| formula | symmetry | case | method | remark | result |
|---|---|---|---|---|---|
| Mo2SeS3 | Pm | sheet, 3 layers | HSE06+D3 | - | computed minimum vertical band gap 1.536 eV |
| Ge7C | P-43m | neutral Ge vacancy (next to 4 Ge), 32-atom cell, C-rich | optB88-vdW | doubtful: it includes the strain energy of another functional's geometry | E_form 0.87 eV |
| Ba₃RuFe₂O₉ | #164 | - | r²SCAN | - | density of states within about 0.4 eV of the Fermi energy 0.197 states/eV per atom; spin polarisation near the Fermi level 39.42 %; maximum site-projected spin moment 3.686 Bohr magnetons |
| Nb₂Ru₃Al | #123 | - | PBEsol | - | density of states within about 0.4 eV of the Fermi energy 0.804 states/eV per atom |